ωB97X-D3(BJ) run on gaseous MgCl(NCO)⁻, doublet, anion of: chloro(isocyanato)magnesium finished: zero point energy (ZPE) = 0.378 eV, lowest harmonic vibrational wavenumber = 41 cm^-1, highest vibrational frequency in the harmonic approximation = 2313 cm^-1
ωB97X-D3(BJ) run on gaseous SiMe2F(NHSiMe3), name: fluorodimethyl(trimethylsilylamino)silane finished: zero point energy (ZPE) = 5.607 eV
ωB97X-D3(BJ) run on gaseous BH2Ph, name: phenylborane finished: zero point energy (ZPE) = 3.070 eV
ωB97X-D3(BJ) run on gaseous BCl2(NCO)⁻, doublet, anion of: dichloro(isocyanato)borane finished: zero point energy (ZPE) = 0.506 eV, lowest harmonic vibrational wavenumber = 28 cm^-1, highest vibrational frequency in the harmonic approximation = 2404 cm^-1